| Crystal | Case | Method | dNN(Li–O) at q = +1 [angstrom] |
|---|---|---|---|
| alpha-TeO₂ | Liᵢ | HSE06 | 1.86 |